First-principles data

crystal, symmetry, theory, remark, energy relative to the P-3m1 structure [meV/atom]
hexagonal SiSn, P6₃mc, GFN1-xTB (tight binding), -, 145.0
rock-salt BiSe, -, PBE+D4, doubtful: it includes the strain energy of another functional's geometry, 145.2
tetragonal LiSbS₂, P4/mmm, PET-MAD-S 1.6+D3(BJ) (machine-learned potential), -, 2.60